{"formula": "SiMe3(NMe2) adsorbed on bare monoclinic ZrO2(001)", "case": "non-dissociative adsorption, θ = 0.93 nm⁻²", "xc": "rev-vdW-DF2//r2SCAN+rVV10", "remark": "not checked against measurements; the surface is metastable, as it has a lower form; a bond of the surface opens", "adsorption energy (negative if bound) [eV]": -1.44}
{"formula": "Cu(dmap)2 adsorbed on Al-terminated θ-CuAl2(001) precovered with 2.7 C2H5 per nm²", "case": "1.83 nm² cell, dmap: 1-dimethylamino-2-propoxide", "xc": "RPBE//rev-vdW-DF2", "remark": "the same calculation in rev-vdW-DF2 missed its lab check on clean surfaces; the surface itself rearranges; an adsorbed state may be short-lived; a bond is so stretched that an adsorbate may be little more than its pieces", "change in adsorption energy from the clean surface (positive if weaker) [eV]": 1.05}
{"formula": "reaction Hf(CH3)(NH3)Cp2* → Hf(NH3)Cp2* + CH3* on Hf/N-terminated HfN(100)", "xc": "optB88-vdW//rev-vdW-DF2", "remark": "the same calculation in rev-vdW-DF2 missed its lab check; only an estimate, as no saddle converged", "activation barrier from the adsorbed reactant [eV]": 0.53}
{"formula": "clean (001)-oriented monoclinic HfO2 surface", "case": "F atom (bonded to Xe) of intact adsorbed XeF2, surface coverage 0.95 nm⁻²", "xc": "HSE06 ΔSCF on r2SCAN+rVV10 geometries", "remark": "not checked against measurements; the surface is metastable, as it has a lower form; at best metastable, as a reacted form is lower; less sure, as electrons probably drifted into a level that the hole pulls down", "core-level F 1s binding-energy shift (relative to F bonded to Xe in gaseous XeF2) [eV]": -0.53}
{"formula": "Mo(CH2CHCH2)3(ads) on O-precovered Mo(110) with an O areal density of 9.1 × 10^14 cm⁻²", "case": "simulation cell of 1.75 nm² in the surface plane", "xc": "r2SCAN+rVV10//rev-vdW-DF2", "remark": "the same calculation in rev-vdW-DF2 missed its lab check on clean surfaces", "formation energy (against Mo(s), CH4(g) and H2(g)) [eV]": 7.81, "change in adsorption energy from the clean surface (positive if weaker) [eV]": 1.75}
{"formula": "activated complex for fluorine diffusion into the silicon-terminated (111) face of NiSi2", "case": "θ_F = 5.9 nm⁻² (3 atoms/cell), least-bound adatom between its lowest on-surface minimum and its lowest subsurface minimum at depth ≤ 2.58 Å, rest of the adlayer still adsorbed", "xc": "rev-vdW-DF2", "remark": "a whole plane shifted sideways, so it may depend on the slab's size; the saddle leads to a state with another adatom moved", "vibrational frequency of F in the fixed host (lower of two modes across the path) [cm⁻¹]": 274, "vibrational frequency of F in the fixed host (higher of two modes across the path) [cm⁻¹]": 426}
{"formula": "(0001) face of beta-Si3N4 carrying 6.0 NH2 sites and 6.0 NH sites per nm²", "case": "band of the Si-N stretch of NH bonded to Hf and Si (one mode per cell) at the reacting site after the step N-H* + Hf(MeCp)2Me(OMe) → N-Hf(MeCp)2(OMe)* + CH4, lateral cell size 1.5 nm²", "xc": "r2SCAN+rVV10", "remark": "such values missed their lab check in r2SCAN+rVV10; the product may have lower forms", "harmonic wavenumber [cm-1]": 881}
{"formula": "(CH3)2NNH2(ads) on F-precovered Ru(0001) with an F areal density of 11.8 × 10^14 cm⁻²", "case": "simulation cell of 1.02 nm² in the surface plane", "xc": "rev-vdW-DF2", "remark": "this method missed its lab check on clean surfaces", "adsorption energy (negative if bound) [eV]": -2.20, "change in adsorption energy from the clean surface (positive if weaker) [eV]": -0.40}